Computed values

Crystal	Space group	Functional	Result
Co1 Ru3	P6̄m2, hexagonal	r2SCAN meta-GGA	√⟨u²⟩ per Cartesian component for Co at 0 K 0.042 Å; √⟨u²⟩ per Cartesian component for Ru at 0 K 0.030 Å
Ge1 Sc4 Te3	Cmmm, orthorhombic	r2SCAN meta-GGA	√⟨u²⟩ per Cartesian component for Sc at 0 K 0.050 Å; √⟨u²⟩ per Cartesian component for Ge at 0 K 0.041 Å; √⟨u²⟩ per Cartesian component for Te at 0 K 0.038 Å
double perovskite Ca₂MgTeO₆	-	r2SCAN meta-GGA	√⟨u²⟩ per Cartesian component for Ca at 0 K 0.048 Å; √⟨u²⟩ per Cartesian component for Mg at 0 K 0.049 Å; √⟨u²⟩ per Cartesian component for Te at 0 K 0.027 Å; √⟨u²⟩ per Cartesian component for O at 0 K 0.056 Å
rock-salt KF	-	r2SCAN meta-GGA	√⟨u²⟩ per Cartesian component for K at 0 K 0.060 Å; √⟨u²⟩ per Cartesian component for F at 0 K 0.072 Å
BiCoO(PO4)	P21/c	r²SCAN+U	√⟨u²⟩ per Cartesian component for Bi at 0 K 0.031 Å; √⟨u²⟩ per Cartesian component for Co at 0 K 0.042 Å; √⟨u²⟩ per Cartesian component for P at 0 K 0.040 Å; √⟨u²⟩ per Cartesian component for O at 0 K 0.059 Å
calcite CaCO3	R-3c	r2SCAN meta-GGA	√⟨u²⟩ per Cartesian component for Ca at 0 K 0.050 Å; √⟨u²⟩ per Cartesian component for C at 0 K 0.054 Å; √⟨u²⟩ per Cartesian component for O at 0 K 0.067 Å
Li2ZnI4	Pnma	r²SCAN+rVV10	√⟨u²⟩ per Cartesian component for Li at 0 K 0.119 Å; √⟨u²⟩ per Cartesian component for Zn at 0 K 0.053 Å; √⟨u²⟩ per Cartesian component for I at 0 K 0.048 Å
Ca1 O2 V1	R3̄m, rhombohedral	r²SCAN+U	√⟨u²⟩ per Cartesian component for Ca at 0 K 0.043 Å; √⟨u²⟩ per Cartesian component for V at 0 K 0.039 Å; √⟨u²⟩ per Cartesian component for O at 0 K 0.053 Å